| crystal | space group | case | method | result |
|---|---|---|---|---|
| monoclinic intermetallic Pd₂Ag₅ | No. 12 | neutral Ag vacancy (V_Ag) (site 3 of 3), 28-atom host supercell | optB88-vdW | DOS within ~0.4 eV of E_F 0.284 states/eV per atom |
| orthorhombic iron cobalt nickel boride Fe₃Co₄NiB₄ | No. 35 | - | HSEsol | DOS within ~0.4 eV of E_F 0.231 states/eV per atom; spin polarisation near the Fermi level -7.52 %; maximum site-projected spin moment 2.925 Bohr magnetons |
| trigonal Nb₄Al₂CN | No. 164 | - | r²SCAN | DOS within ~0.4 eV of E_F 0.340 states/eV per atom |
| ScZrCoSi2 | C2/m | - | r²SCAN | DOS within ~0.4 eV of E_F 0.539 states/eV per atom |
| Cu6ZnO8 | I4/mmm | Se substituting for O, 1 in 16 | SCAN+rVV10 | DOS within ~0.4 eV of E_F 0.425 states/eV per atom |
| orthorhombic scandium zirconium arsenide ScZr₂As | No. 63 | Si substitutional on As (Si_As), on 1 of 6 sublattice sites | HSE06 | DOS within ~0.4 eV of E_F 0.617 states/eV per atom |
| Mg5IrPd4 | P4/mmm | Pt substituting for Ir, 1 in 4 | HSE12 | DOS within ~0.4 eV of E_F 0.200 states/eV per atom |
| TaSi2 | P3212 | - | optB88-vdW | DOS within ~0.4 eV of E_F 0.296 states/eV per atom |
| hexagonal intermetallic CaMg₆Y | No. 187 | neutral Mg vacancy (V_Mg) (site 2 of 2), 48-atom host supercell | r²SCAN | DOS within ~0.4 eV of E_F 0.650 states/eV per atom |
| Sn4PbHgSe6 | C2/m | - | BEEF-vdW | DOS within ~0.4 eV of E_F 0.250 states/eV per atom |
| Mg5PdAl | P4/mmm | neutral Al vacancy, 56-atom cell | mBEEF | DOS within ~0.4 eV of E_F 0.347 states/eV per atom |
| Ca3Sn | P63/mmc | neutral Sn vacancy, 24-atom cell | r2SCAN+SOC | DOS within ~0.4 eV of E_F 0.615 states/eV per atom |
| monoclinic strontium palladium silicide Sr₃Pd₇Si₂ | No. 12 | Bi substitutional on Si (Bi_Si), on 1 of 6 sublattice sites | r2SCAN+SOC | DOS within ~0.4 eV of E_F 0.375 states/eV per atom |
| monoclinic intermetallic TiMo₂Al₈ | No. 8 | neutral Mo vacancy (V_Mo) (next to 11 Al and 1 Ti), 33-atom host supercell | HSE06 | DOS within ~0.4 eV of E_F 0.299 states/eV per atom |
| rhombohedral intermetallic Sr₅InAl₈ | No. 166 | Ca substitutional on Sr (Ca_Sr) (18-fold site), on 1 of 20 sublattice sites | PBEsol | DOS within ~0.4 eV of E_F 0.466 states/eV per atom |
| cubic intermetallic VCo₃ | No. 221 | Pd substitutional on vanadium (Pd_V), on 1 of 8 sublattice sites | PBEsol | DOS within ~0.4 eV of E_F 1.239 states/eV per atom |
| Ti3WGeSi7 | P2 | - | r²SCAN | DOS within ~0.4 eV of E_F 0.290 states/eV per atom |
| orthorhombic NbMo₃S₄Se₄ | No. 25 | neutral antisite Se on the Mo sublattice (Se_Mo) (site 1 of 3), 24-atom host supercell | rVV10 | DOS within ~0.4 eV of E_F 0.504 states/eV per atom |
| Mg5Rh2Pt | Pbam | Co substituting for Pt, 1 in 4 | r2SCAN+rVV10 | DOS within ~0.4 eV of E_F 0.380 states/eV per atom |
| tetragonal intermetallic Ba₄Sr₈MgIn₃ | No. 107 | - | HSE06 | DOS within ~0.4 eV of E_F 0.796 states/eV per atom |
| hexagonal intermetallic YRh₃Cu₂ | No. 191 | - | vdW-DF3-opt2 | DOS within ~0.4 eV of E_F 0.942 states/eV per atom |
| monoclinic intermetallic Co₂PdAu₅Ni₆ | No. 5 | - | PBEsol | DOS within ~0.4 eV of E_F 1.254 states/eV per atom; spin polarisation near the Fermi level -54.47 %; maximum site-projected spin moment 1.830 Bohr magnetons; E_mix (ref. CoPd₃Ni₃ and CoAu₃Ni₃, both Imm2) -1.525 meV per atom |
| FeB-type TiSi | - | - | rev-vdW-DF2 | DOS within ~0.4 eV of E_F 0.417 states/eV per atom |
| monoclinic ordered Sn₀.₆Ge₀.₄ | No. 5 | In substitutional on Sn (In_Sn) (site 1 of 6), on 1 of 18 sublattice sites | LDA | DOS within ~0.4 eV of E_F 0.168 states/eV per atom |
| orthorhombic ordered NbPd₂In₀.₅Ga₀.₅ | No. 47 | - | r²SCAN | DOS within ~0.4 eV of E_F 0.622 states/eV per atom |
| orthorhombic hafnium titanium niobium silicide Hf₂TiNbSi₈ | No. 21 | - | AM05 | DOS within ~0.4 eV of E_F 0.271 states/eV per atom |
| PtTa₂S₄Se₂ | - | P substitutional on Se (P_Se) in a sheet, on 1 of 10 sublattice sites | HSE06 | DOS within ~0.4 eV of E_F 0.097 states/eV per atom |
| orthorhombic molybdenum rhenium sulfide MoReS₄ | No. 59 | - | rev-vdW-DF2 | DOS within ~0.4 eV of E_F 0.435 states/eV per atom |
| tetragonal palladium nickel aluminum phosphide Pd₄NiAlP | No. 123 | - | HISS | DOS within ~0.4 eV of E_F 0.133 states/eV per atom |
| Hf3Zr5N8 | P-1 | O substituting for N (site 2 of 4), 1 in 16 | HISS | DOS within ~0.4 eV of E_F 0.254 states/eV per atom |
| hexagonal intermetallic Hf₃Zr₃In | No. 176 | Pb substitutional on In (Pb_In), on 1 of 4 sublattice sites | HSE06 | DOS within ~0.4 eV of E_F 0.700 states/eV per atom |
| hexagonal intermetallic SrMg₆Au₄ | No. 187 | neutral Mg vacancy (V_Mg) (11-fold site), 33-atom host supercell | PBEsol | DOS within ~0.4 eV of E_F 0.420 states/eV per atom |